DFT results

Crystal & Space group & Theory & Remark & Result \\
\hline
ScSrAs & P4/nmm, #129 & PET-OMat-S (machine-learned potential) & - & Voigt–Reuss–Hill shear modulus 17.67 GPa; polycrystalline Young's modulus (Hill) 41.50 GPa; second-order elastic constant C$_{11}$ 66.60 GPa; second-order elastic constant C$_{12}$ 14.66 GPa; second-order elastic constant C$_{13}$ 8.15 GPa; second-order elastic constant C$_{33}$ 22.76 GPa \\
Al$_5$IrNiCo$_2$Pt & Cm, #8 & r²SCAN & doubtful: the reference from which the result counts may be unsound & E$_{mix}$ (ref. PtCo$_2$Ni$_2$Al$_5$ and PtCo$_2$Ir$_2$Al$_5$, both R3m) -14.03 meV per atom \\